- H–Si(100)(2×1) with one Si–H bond per dimer atom, surface Si atom (bonded to 3 Si, and to Hf of the adsorbate; 0.2 Å above the adsorbate-free surface's top heavy atom) beside the adsorbed product of the step Si-H* + Hf(NEt2)4 → Si-Hf(NEt2)3* + HNEt2, coverage 0.85 × 10¹⁴ cm⁻²: r²SCAN ΔSCF on r²SCAN+rVV10 geometries (remark: its lab check passed, but had no case like this; the product may have lower forms) Si 2p3/2 binding energy (referenced to the vacuum level of the adsorbate-free surface, calibrated to one measured line) 103.54 eV, ΔBE(Si 2p3/2) vs. the substrate peak -0.31 eV, Si 2p3/2 CLS in the initial-state approximation, relative to the substrate peak -0.34 eV, final-state (screening) contribution to the Si 2p3/2 binding energy shift from the substrate line 0.03 eV
- silylated SiO2 (α-cristobalite, (101) face) with 2.4 –OSi(CH₃)₃ and 2.4 residual OH per nm², surface Si atom (bonded to O and 2 C, and to F of the adsorbate; 1.4 Å below the adsorbate-free surface's top heavy atom) beside reacted SiF4 (split into CH3F3Si (with CH3 from the slab, with no bond to the surface) and F (on Si)), coverage 0.61 × 10¹⁴ cm⁻²: r²SCAN ΔSCF on r²SCAN+rVV10 geometries (remark: its lab check passed, but had no case like this; one of several forms of this termination; other products may be lower) Si 2p3/2 binding energy (referenced to the vacuum level of the adsorbate-free surface, calibrated to one measured line) 107.33 eV, ΔBE(Si 2p3/2) vs. the substrate peak -0.51 eV, Si 2p3/2 CLS in the initial-state approximation, relative to the substrate peak -0.50 eV, final-state (screening) contribution to the Si 2p3/2 binding energy shift from the substrate line -0.01 eV